{"compound": "Mg2CdS3", "space_group": "No. 36", "method": "DFT-HSE06", "theoretical Eg^dir [eV]": 3.70, "theoretical energy gap including spin-orbit interaction [eV]": 3.67}
{"compound": "LaV3O9", "space_group": "No. 20", "method": "DFT-HSE06", "theoretical Eg^dir [eV]": 4.27}
{"compound": "Rb4ThO4", "space_group": "No. 12", "method": "DFT-HSE06", "theoretical Eg^dir [eV]": 2.53, "theoretical energy gap including spin-orbit interaction [eV]": 2.19}
{"compound": "Rb7Na4SrCe4F24", "space_group": "No. 35", "method": "r2SCAN+U", "theoretical Eg^dir [eV]": 0.26}
{"compound": "SmBr3 (samarium tribromide)", "space_group": "No. 63", "method": "r2SCAN+rVV10", "remark": "4f levels left out", "theoretical Eg^dir [eV]": 3.23}
{"compound": "SbPO4", "space_group": "P21/m", "method": "r2SCAN+rVV10", "theoretical Eg^dir [eV]": 5.00}
{"compound": "CuMg2GaS4", "space_group": "No. 82", "method": "DFT-HSE06", "theoretical Eg^dir [eV]": 2.99}
{"compound": "ZnAlPS", "space_group": "R3m", "method": "DFT-HSE06", "theoretical Eg^dir [eV]": 3.14}
{"compound": "FeIrBr6", "space_group": "P-31c", "method": "DFT-HSE06", "theoretical Eg^dir [eV]": 1.94}
{"compound": "Mg2HgSe3", "space_group": "No. 36", "method": "DFT-HSE06", "theoretical Eg^dir [eV]": 2.31, "theoretical energy gap including spin-orbit interaction [eV]": 2.19}
{"compound": "Ga2Te3 (gallium sesquitelluride)", "space_group": "No. 9", "method": "DFT-HSE06", "theoretical Eg^dir [eV]": 1.58, "theoretical energy gap including spin-orbit interaction [eV]": 1.16, "experiment": "Ga2Te3 (sphalerite, F-43m): band gap 1.35 eV (298 K)"}
{"compound": "KCu3Se2", "space_group": "C2/m", "method": "DFT-HSE06", "theoretical Eg^dir [eV]": 1.07, "theoretical energy gap including spin-orbit interaction [eV]": 1.02}
{"compound": "LiLaW2O8 (lithium lanthanum double tungstate)", "space_group": "No. 2", "method": "DFT-HSE06", "theoretical Eg^dir [eV]": 5.09, "theoretical energy gap including spin-orbit interaction [eV]": 4.99}
{"compound": "La2GaN3", "space_group": "No. 15", "method": "DFT-HSE06", "theoretical Eg^dir [eV]": 2.79}
{"compound": "Fe7Ti3O15", "space_group": "No. 148", "method": "DFT-HSE06", "theoretical Eg^dir [eV]": 1.48}
{"compound": "Ca3Nb2O8", "space_group": "No. 88", "method": "DFT-HSE06", "theoretical Eg^dir [eV]": 5.29, "theoretical energy gap including spin-orbit interaction [eV]": 5.29, "crystal density [g/cc]": 4.22, "formation energy with respect to competing phases [meV per atom]": 18, "experiment": "Ca3Nb2O8 (phase not stated): density 4.23 g/cm³"}